DFT results

We ran r²SCAN on trigonal Al₂MgLa₃ (space group P3̄m1) and found that its modulus of elasticity in shear is 28 GPa and its Young's modulus E is 69 GPa.
When the (210) surface plane of C15 Ni₂Hf (no spin) is calculated with PBEsol, the work function Φ is 4.1 eV.